| formula | space group | system | theory | single-atom copper binding energy in the host [eV] | partial atomic volume of a single added Cu atom [Å³] | change in total cell magnetisation on addition of one copper atom [Bohr magnetons] |
|---|---|---|---|---|---|---|
| Al1 Hf4 N3 | P6₃/mmc | Cuᵢ | r2SCAN | 0.02 | 5.6 | 0.00 |